DFT results

C18H14N2O4Zn [C2/c] was studied in r2SCAN+rVV10, where its bulk modulus B equals 8 GPa.